Within r2SCAN, Ti on Ge's site at the 90° Shockley partial in Ge (Fd-3m) (Burgers vector 1/6⟨112⟩, line along ⟨110⟩, glide plane (111), core structure: glide set, with the double-period reconstruction, one defect per 16.1 Å of line) is found to have a shortest interatomic distance from Ti in the bulk crystal (charge state -1) of 2.51 Å, a Löwdin partial charge of Ti in the bulk for the -1 charge state of 0.87 e and a Hirshfeld-projected atomic moment of titanium in the bulk for defect charge -1 of 0.84 μB.
Within r2SCAN, Ti on Si's site at the 90° Shockley partial in Si (Fd-3m) (Burgers vector 1/6⟨112⟩, line along ⟨110⟩, glide plane (111), core structure: glide set, with the single-period reconstruction, one defect per 15.4 Å of line) is found to have a shortest interatomic distance from Ti in the bulk crystal (charge state 0) of 2.50 Å, a Löwdin partial charge of Ti in the bulk for the 0 charge state of 0.92 e and a ΔV_rel (bulk, q = 0) of 9.2 Å³.
an extra Ti atom in amorphous HfO2 (charge +1, mean over cells' lowest sites) was studied in r2SCAN (remark: this method missed its lab check; a learned potential made the glass; an electronic state is unsure; charge or spin leaves the guest in some cells), where its nearest-neighbor distance of Ti equals 1.99 Å.
an interstitial Ti impurity in hydrogenated silicon nitride dielectric (amorphous SiN:H, [H] = 20 at.%) (defect charge 0, energetically preferred site of each cell, arithmetic mean over cells) was studied in r2SCAN (remark: this method missed its lab check; the glass is a bond-switching model), where its nearest-neighbor distance of Ti equals 1.90 Å.
Within r2SCAN, Ti_Ga at the Ga core of the 30° Shockley partial dislocation in gallium(III) arsenide (F-43m, #216) (Burgers vector 1/6⟨112⟩, line along ⟨110⟩, glide plane (111), core structure: glide set, with its core atoms paired along the line, one defect per 16.0 Å of line) is found to have a shortest bond length of Ti at the dislocation core in the 0 charge state of 2.52 Å, a net atomic charge of Ti at the dislocation core from Löwdin population analysis, charge state 0 of 0.93 e, a m_Hirshfeld(Ti) at the dislocation core, q = 0 of 0.93 μB, a lowest-energy site to core center distance (q = 0) of 3.2 Å and a Voronoi excess volume, before segregation, of its most favourable core site at charge 0 of 5.0 %.
Ti on Nb's site at the 1/2⟨111⟩ edge dislocation in Nb (Im-3m) (Burgers vector 1/2⟨111⟩, line along ⟨112⟩, glide plane (110), one defect per 8.0 Å of line) was studied in PBEsol, where its distance between Ti and its closest neighboring atom at the core equals 2.52 Å, its net charge of Ti at the dislocation core from Löwdin population analysis equals 0.33 e, its distance from the dislocation core center to the most stable site equals 0.7 Å and its excess Voronoi cell volume at its preferred segregation site in the solute-free core equals -3.1 %.
Ti_i in amorphous HfAl2O5 (defect charge +4, energetically preferred site of each cell, arithmetic mean over cells) was studied in r2SCAN (remark: this method missed its lab check; a learned potential made the glass), where its nearest-neighbor distance of Ti equals 1.79 Å.